Computed values

DFT-r2SCAN predicts that Ag6InGa2 [P-1] has an Ag 4d PDOS per atom integrated over occupied states of 9.8, a silver 4d band centre (filled states only, Fermi level at zero) of -5.16 eV, an In 5s PDOS per atom integrated over occupied states of 1.2, an indium 5s band centre (filled states only, Fermi level at zero) of -5.84 eV, an In 5p PDOS per atom integrated over occupied states of 2.3 and an indium 5p band centre (filled states only, Fermi level at zero) of -3.75 eV.
DFT-HSE06 predicts that Li6Bi2O7 [No. 14] has a theoretical energy gap including spin-orbit interaction of 0.00 eV.
DFT-r2SCAN predicts that TiV5Ru6 [No. 71] has an average volume per atom of 14 A^3/atom.
DFT-r2SCAN gives Y2Ir4AlGe3 [No. 115] a bulk modulus B of 172 GPa.
DFT-r2SCAN predicts that Mg2Cu3Zn [No. 194] has an ωp of 5.76 eV, a Fermi velocity vF (rms) of 7.12 ×10⁵ m/s, a resistivity–mean free path product (ρλ) of 11.7 ×10⁻¹⁶ Ω m², a ħω_p,min of 4.52 eV, a maximum plasma energy ħω_p of 6.30 eV and a resistivity scaling figure of merit ρλ for the best axis of 10.4 ×10⁻¹⁶ Ω m².
r2SCAN+rVV10 predicts that Re2O5(SO4)2 [No. 32] has a ⟨V_Bader⟩(Re) of 9.4 Å3, a ⟨V_Bader⟩(S) of 3.6 Å3 and a ⟨V_Bader⟩(O) of 15.3 Å3.
r2SCAN+rVV10 gives CsRbAgP [P21/m] a nearest-neighbour bond length d(Ag–P) of 2.44 angstrom, a nearest-neighbour bond length d(Rb–P) of 3.49 angstrom and a nearest-neighbour bond length d(Cs–Rb) of 3.60 angstrom.
r2SCAN+rVV10 gives CsTl2Br4 [No. 63] a 400–700 nm absorption cross section per volume of a sphere in water in the small-particle limit of 10 μm²/μm³ and a 700–1350 nm absorption cross section per volume of a sphere in water in the small-particle limit of 8.9 μm²/μm³.
r2SCAN+U+rVV10 gives Mo(SO4)2 [No. 2] an elastic constant C44 of 5.3 GPa, an elastic constant C55 of 18.5 GPa, an elastic constant C66 of 24.8 GPa, an elastic constant C14 of -1.1 GPa, an elastic constant C15 of -2.4 GPa and an elastic constant C16 of -4.6 GPa.
r2SCAN+rVV10 gives Rb3FeS3 [No. 14] a ⟨V_Bader⟩(Rb) of 28.5 Å3, a ⟨V_Bader⟩(Fe) of 11.9 Å3 and a ⟨V_Bader⟩(S) of 36.5 Å3.
DFT-r2SCAN gives AlHf4N2S [No. 187] a mean Bader charge on aluminum atoms of -0.89 e, a mean Bader charge on hafnium atoms of 1.60 e, a mean Bader charge on nitrogen atoms of -2.01 e and a mean Bader charge on sulfur atoms of -1.50 e.
r2SCAN+U gives CePuCl6 [No. 174] an average volume per atom of 26 A^3/atom.